DFT results

* ZrFe4Be8 in I4/mmm: r2SCAN largest atom-resolved magnetic moment 2.30 μB, magnetic polarization J 0.71 T, abs(P(E_F)) 6 %, energy gain of the FM state over the most stable alternative spin configuration 28.8 meV per magnetic atom
* BaNi2Ge in Pmmn: r2SCAN crystallographic density D_x 6.63 g/cm3, formation energy ΔE_cp relative to the most competing phases 19 meV/atom, atomization energy per atom 4.20 eV per atom, DOS at the Fermi level 0.45 per eV per atom
* InGaAs2 in I-42d: r2SCAN+rVV10 heat of formation -0.39 eV per atom
* Sb2As2Se3 in R-3m: r2SCAN+D4 shear modulus 23 GPa, Young's modulus 57 GPa
* Nb4W5Bi(110) in P4/m: r2SCAN γ_surf 2.15 J m-2
* SnMoO3 in P21/c: r2SCAN+rVV10 cell volume per atom 14.1 Å³ per atom
* V2OI2 in I4/mmm: HSE06 calculated band gap 2.24 eV
* Nb3V2N6 in P63/mcm: r2SCAN net magnetic moment μ 0.10 μB per atom
* FePdF4 in C2/m: r2SCAN+U cell volume per atom 14.6 Å³ per atom
* K4HgP2 in R-3m: r2SCAN+rVV10 calculated band gap 1.28 eV
* Au2HgAs2 in Cmcm: HSE06 calculated minimum direct energy gap 0.60 eV
* Li4CrSi5N10 in Cm: derived from DFT (r2SCAN) r²SCAN bandgap before the G₀W₀ correction 1.53 eV